bilayer of α-In2Se3-type In2S3 (fourfold side down) on α-In2Se3-type In2S3 (fourfold side up) midway between AcBbA BcCaB and AcBbA CaAbC stacking, under 8 GPa of vertical compressive stress, atomic planes lettered upward, capitals mark anions by r2SCAN+rVV10 (remark: not checked against measurements; a layer's own planes slip at some shifts, so it may keep its form only by symmetry) => energy (enthalpy) relative to AcBbA BcCaB stacking 93.72 meV per unit cell, interlayer spacing between the facing atomic planes 2.500 Å